DFT results

Within DFT-r2SCAN, CrAsO4 (Cmcm) is found to have a theoretical density of 4.77 g cm⁻³ and an atomization energy per atom of 4.72 eV atom⁻¹.
GaI3 (I222, no. 23) was studied in r2SCAN+D4, where its theoretical density equals 4.44 g cm⁻³ and its decomposition energy ΔE_d (compound minus competing phases) equals 15 meV per atom. Experimentally, GaI3 (phase not stated) has a density of 4.5 g/cm³.